[HSE06] tetragonal AgPtTi4 (P4/mmm): lowest optical phonon at the zone centre (negative if imaginary) = 86.53 cm⁻¹